First-principles data

## AlCu [P4/mmm], (110) surface, 11.8 Å film
DFT (r2SCAN) results
work function Φ: 4.52 eV

## InTe [Fm-3m], neutral In vacancy, 32-atom cell, Te-rich
DFT (PBEsol) results
formation energy: -0.04 eV

## hexagonal rhenium diboride, Ga_B defect, 1 in every 16 substituted
DFT (PBEsol) results
substitution energy: 3.45 eV

## zinc-blende gallium arsenide(1 1 0) surface [F4̄3m, cubic], 12.2-Å-thick slab
HSE06@PBE results
electron affinity: 3.81 eV
experiment: electron affinity = 4.07 eV (single crystal, (110) face, photoelectric threshold minus gap)

## Pd1 Si2 Ti1(1 0 0) surface [Pmn2₁, orthorhombic], 7.8-Å-thick slab
DFT (PBEsol) results
average nearest-neighbour interatomic distance: 2.493 Å
slab thickness between the outermost nuclei: 6.084 Å
min. internuclear distance: 2.450 Å

## palladium(II) selenide(101̄0) surface [P6₃/mmc, hexagonal], 6.6-Å-thick slab
PW91 results
electronic density of states near the Fermi level (within about 0.2 eV): 0.481 states/eV per atom

## MoB2 [P63/mmc], N substituting for B (site 2 of 3), 1 in 32
MACE-MPA-0 (machine-learned potential) results
substitution energy: 2.66 eV

## HfPt2Se6 [C2/m], sheet, 2 layers
DFT (LDA) results
ionisation energy: 5.45 eV

## Ba3 O9 Ta1 Ti2 [P4/mmm, tetragonal], Tiᵢ× defect, supercell size: 30 atoms, reference: pure elements
DFT (LDA) results
remark: doubtful: it includes the strain energy of another functional's geometry
formation energy: 4.21 eV

## C1 Ge1 O2 Pt2(0 1 0) surface [Pc, monoclinic], 10.8-Å-thick slab
HSE06@PBE results
calculated smallest direct gap: 1.116 eV

## yttrium arsenide, (001)-cut slab, approximately 12 Å thick, with Sc on the outermost Y sites
DFT (PBEsol) results
calculated bandgap energy: 0.00 eV

## rhombohedral perovskite BiAlO₃, Hᵢ× defect, 40-atom simulation cell
DFT (PBEsol) results
greatest distance moved by any host atom: 0.190 Å

## calcium magnesium silicide(0 1 0) surface [Pnma, orthorhombic], 11.0-Å-thick slab
PBEsol+D3(BJ) results
remark: doubtful: it includes the strain energy of another functional's geometry
surface energy σ: 1.40 J/m^2

## Lu2 Nb1 O8 V1 [I4̄, tetragonal], Ti_Lu defect (site 2 of 2), 1 in every 4 substituted
DFT (PBEsol) results
total spin moment ms of the cell: 0.961 Bohr magnetons
highest spin moment of any atom: 0.241 Bohr magnetons

## As2 Co2 La1(1 0 1) surface [I4/mmm, tetragonal], 3.8-Å-thick slab
rSCAN results
remark: doubtful
work function Φ: 4.52 eV

## rhombohedral antimony triiodide [R3̄, rhombohedral], Zn_Sb defect, 1 in every 8 substituted
rev-vdW-DF2 results
calculated widest gap in the density of states around EF: 1.991 eV
calculated energy gap between occupied and unoccupied states: 0.000 eV
experiment: undoped SbI3 (R-3): band gap = 2.3 eV